Calculated properties

At the r2SCAN+U level, triclinic MnCoP₂O₇ (No. 1) shows a hole effective mass at 3° from [101] of 1.4 m_0 and an effective mass of holes at 5° to the ac-plane normal of 11 m_0.

At the DFT (r2SCAN) level, triclinic Hf₇CeO₁₆ (No. 2) shows a valence-band hole effective mass at an angle of 45° to the reciprocal axis a* of 1.9 m_0, an effective mass of holes at 41° to the ab-plane normal of 2.5 m_0 and an effective mass of holes at 45° to the ac-plane normal of 31 m_0.

According to r2SCAN+U, RaCuFeCmO5 (P4mm) has a m_h (∥ ab) of 2.1 m_0 and a hole effective mass along the c axis of 38 m_0.

At the r2SCAN+rVV10 level, triclinic C₁₂H₄N₂S₂ (No. 2) shows a hole effective mass along the a axis of 1.0 m_0.

At the DFT (r2SCAN) level, monoclinic Ti₂In₂O₇ (No. 12) shows a hole eff. mass (18° from a) of 1.7 m_0, an effective mass of holes in the b direction of 3.0 m_0 and an effective mass of holes at 18° to the ab-plane normal of 3.5 m_0.

At the DFT (r2SCAN) level, monoclinic Mg₃Fr₂F₈ (No. 12) shows a valence-band hole effective mass at an angle of 5° to the reciprocal axis a* of 3.2 m_0, an effective mass of holes in the b direction of 5.7 m_0 and a m_h at 5° to [001] of 8.1 m_0.

At the r2SCAN+rVV10 level, rhombohedral ThPm₃Rb₃Se₈ (No. 166) shows a m_h (∥ ab) of 0.69 m_0 and a hole effective mass along the c axis of 8.0 m_0.

At the r2SCAN+rVV10 level, rhombohedral Au₃K₃Sb₂ (No. 166) shows a m_h (∥ ab) of 0.62 m_0 and a hole effective mass along the c axis of 0.42 m_0.

According to r2SCAN+U, monoclinic Li₄Mn₃VP₄O₁₆ (No. 6) has an effective mass of holes in the b direction of 4.5 m_0.

At the r2SCAN+U level, orthorhombic VP₃O₉ (vanadium(III) metaphosphate) (No. 19) shows an effective mass of holes in the b direction of 19 m_0, a hole effective mass along the a axis of 27 m_0 and a hole effective mass along the c axis of 33 m_0.

At the r2SCAN+U level, monoclinic Mo₂LiO₄ (No. 15) shows a valence-band hole effective mass at an angle of 13° to the reciprocal axis a* of 2.4 m_0, a m_h at 13° to [001] of 3.5 m_0 and an effective mass of holes in the b direction of 42 m_0.

At the r2SCAN+rVV10 level, MgHSe (C2/m) shows a valence-band hole effective mass at an angle of 6° to the reciprocal axis a* of 3.0 m_0, an effective mass of holes in the b direction of 3.5 m_0 and a m_h at 6° to [001] of 6.0 m_0.

At the DFT (r2SCAN) level, Ba3Al2(PO4)4 (P-1) shows a hole effective mass at 15° from [111] of 14 m_0 and a hole effective mass at 20° from [11̄1̄] of 29 m_0.

At the DFT (r2SCAN) level, triclinic CuNb₂O₆ (copper(II) niobate) (No. 2) shows an effective mass of holes at 7° to the b-axis of 1.9 m_0, an effective mass of holes at 8° to the ab-plane normal of 5.2 m_0 and a valence-band hole effective mass at an angle of 3° to the reciprocal axis a* of 42 m_0.

According to DFT (r2SCAN), orthorhombic Ga₄CaBaO₈ (No. 44) has a hole effective mass along the a axis of 1.3 m_0, a hole effective mass along the c axis of 6.1 m_0 and an effective mass of holes in the b direction of 9.4 m_0.

According to r2SCAN+U, TiRuF6 (R-3) has a m_h (∥ ab) of 9.3 m_0 and a hole effective mass along the c axis of 4.2 m_0.

According to r2SCAN+rVV10, orthorhombic CdSrBaSb₂ (No. 36) has a hole effective mass along the c axis of 0.27 m_0, a hole effective mass along the a axis of 0.46 m_0 and an effective mass of holes in the b direction of 0.97 m_0.

According to r2SCAN+U, monoclinic FeNi₂Na₂O₆ (No. 12) has a hole effective mass along the a axis of 4.4 m_0 and an effective mass of holes in the b direction of 35 m_0.

According to DFT (r2SCAN), trigonal Zn₂PbSrO₂S₂ (No. 156) has a m_h (∥ ab) of 2.2 m_0 and a hole effective mass along the c axis of 2.7 m_0.

According to DFT (r2SCAN), tetragonal BePbLi₂O₄ (No. 82) has a m_h (∥ ab) of 3.1 m_0 and a hole effective mass along the c axis of 2.4 m_0.

According to DFT (r2SCAN), orthorhombic RhZnF₇ (No. 74) has an effective mass of holes in the b direction of 5.4 m_0.

According to DFT (r2SCAN), NdCdPO (R-3m) has a m_h (∥ ab) of 0.36 m_0 and a hole effective mass along the c axis of 2.2 m_0.

According to DFT (r2SCAN), monoclinic Mo₄ThCs₄O₁₆ (No. 13) has a hole effective mass along the c axis of 11 m_0 and an effective mass of holes in the b direction of 14 m_0.

According to r2SCAN+rVV10, PdSBrCl (P-1) has a hole effective mass at 10° from [111̄] of 1.1 m_0, an effective mass of holes at 20° to the b-axis of 5.7 m_0 and a hole eff. mass (27° from a) of 9.6 m_0.

According to r2SCAN+rVV10, monoclinic WIrSe₄ (No. 8) has an effective mass of holes in the b direction of 0.61 m_0, a m_h at 16° to [001] of 2.3 m_0 and a valence-band hole effective mass at an angle of 16° to the reciprocal axis a* of 5.2 m_0.

At the r2SCAN+rVV10 level, monoclinic PdB₂F₈ (No. 12) shows a hole effective mass along the c axis of 5.8 m_0 and a hole effective mass perpendicular to the bc plane of 44 m_0.

At the DFT (r2SCAN) level, orthorhombic Sn₄Ca₄Sr₃ (No. 71) shows a hole effective mass along the a axis of 0.29 m_0 and an effective mass of holes in the b direction of 1.5 m_0.

At the DFT (r2SCAN) level, tetragonal ZnAs₂O₄ (zinc metaarsenite) (No. 135) shows a m_h (∥ ab) of 2.4 m_0 and a hole effective mass along the c axis of 1.3 m_0.

At the DFT (r2SCAN) level, NaGeOsO5 (C2/c) shows a m_h at 2° to [001] of 0.39 m_0, a valence-band hole effective mass at an angle of 2° to the reciprocal axis a* of 7.6 m_0 and an effective mass of holes in the b direction of 30 m_0.

At the r2SCAN+rVV10 level, orthorhombic Sn₃BaTe₄ (No. 65) shows a hole effective mass along the c axis of 0.058 m_0, an effective mass of holes in the b direction of 0.10 m_0 and a hole effective mass along the a axis of 0.13 m_0.

At the r2SCAN+rVV10 level, CsCuRhCl6 (C2) shows a valence-band hole effective mass at an angle of 2° to the reciprocal axis a* of 12 m_0, an effective mass of holes in the b direction of 12 m_0 and a m_h at 2° to [001] of 34 m_0.

At the r2SCAN+rVV10 level, orthorhombic O₂Bi₂F₆ (No. 64) shows a hole effective mass along the a axis of 1.1 m_0, a hole effective mass along the c axis of 1.7 m_0 and an effective mass of holes in the b direction of 6.2 m_0.